Simulation summary

PBE predicts that InGa2As3 (space group Imm2) (at the lattice parameters of InGa2P3) has an elastic Debye temperature of 293.2 K.

PBE predicts that Pt3Cd3Ga2 (space group Pmm2) (remark: doubtful) has a lattice constant c of 4.864 Å.

PBEsol gives Sc4InN5 (space group R-3m) ((0001)-plane biaxial strain: -1.5%) a calculated smallest direct gap of 1.202 eV.

PBE predicts that a freestanding sheet of MoTe2 has a mean distance to the nearest neighbour of 2.730 Å, a height between the outermost atoms of 3.612 Å, a lattice constant a of 3.545 Å and a mean distance from the Te site to its 3 nearest neighbours of 2.730 Å.

PET-OMat-S (machine-learned potential) gives In3Ga2P3As2 (space group R3m) a volume of 25 Å³ per atom.

As measured, CdO (Fm-3m) has a density of 8.15 g/cm³ (293 K, crystalline) and a = 4.695 Å (cubic). r2SCAN+D3(BJ) predicts that CdO (space group Fm-3m) has a density of 8.183 g/cm³, a mean distance to the nearest neighbour of 2.353 Å, a lattice constant a of 4.706 Å and a mean distance from the Cd site to its 2 nearest neighbours of 2.353 Å.

PBE+D3(BJ) predicts that Al4AsP3 (space group P-43m) has an elastic constant C44 of 61.43 GPa, a Poisson's ratio (Hill average) of 0.262, a Vickers hardness (empirical estimate) of 7.113 GPa, a longitudinal speed of sound in a polycrystal of 7.302 km/s, a transverse speed of sound in a polycrystal of 4.146 km/s and an elastic Debye temperature of 498.3 K.

PBE gives Co3NiSi8 (space group Cmmm) (+2% uniaxial strain along [100], other dimensions held) a calculated band gap of 0.0 eV.